First-principles data

YMn2Ga4 (space group I4/mmm), (101) surface, 4.0 Å film | HSEsol | net magnetic moment μ 1.2 μB per atom
D022 niobium trialuminide, germanium incorporated on the aluminum sublattice (site 2 of 2), 1 in 27 | PBEsol+DMFT | largest local d moment surviving at long times in the paramagnet 0.064 μ_B | instantaneous d-shell moment (maximum over sites) 1.700 μ_B
Sc₂GeTe (space group R3m), (112̄0) slab, 5.9 Å film | HSE06 (remark: doubtful) | theoretical energy gap 0.3 eV
BiSb₃Se₄Te₂ (space group Cm), 2D sheet, 2 layers | HSE06+D3 | theoretical energy gap 1.2 eV